DFT results

formula & space group & system & theory & remark & result \\
\hline
BaAg$_2$Al$_2$ & P4/nmm, #129 & - & HSE & - & DOS near E$_F$ (about ±0.4 eV) 0.520 states/eV per atom \\
VFeMnGeN & Fmmm, #69 & - & GGA-PBEsol & doubtful & DOS near E$_F$ (about ±0.4 eV) 0.770 states/eV per atom; spin polarization near E$_F$ -0.44 %; highest spin moment of any atom 1.910 μB; E$_{mix}$ (ref. Fe$_2$MnGeN and V$_2$MnGeN, both I4/mcm) -25.09 meV/atom \\
Ti$_5$MnIr$_6$ (001) & P2/m, #10 & thickness t = 19.8 Å & HISS & not the ground state & work function 4.70 eV \\
Ti$_2$Ga$_5$ (100) & P4/mbm, #127 & thickness t = 18.1 Å & GGA-PBEsol & - & work function 3.90 eV \\
MnNiN$_2$ & I$\bar{4}$2d, #122 & Pt incorporated on the Ni sublattice (PtNi), 1 in every 8 substituted & r²SCAN & - & length of lattice vector a 4.305 angstrom; c lattice constant 8.467 angstrom; average nearest-neighbor distance at the 4-coordinate dopant site 2.056 angstrom; relative change in volume per atom 1.825 % \\
Sc$_5$S$_6$ & C2/m, #12 & In incorporated on the Sc sublattice (InSc) (site 3 of 3), 1 in every 15 substituted & r2SCAN+rVV10 & - & DOS near E$_F$ (about ±0.4 eV) 0.414 states/eV per atom \\
CaIrAl$_4$Si$_2$ & P4/mmm, #123 & Pb incorporated on the Si sublattice (PbSi), 1 in every 8 substituted & SG4 & - & DOS near E$_F$ (about ±0.4 eV) 0.232 states/eV per atom \\
CuBiS2 & Fdd2 & (100) surface, 7.6 Å film & HISS & - & conduction band minimum below the vacuum level 3.09 eV \\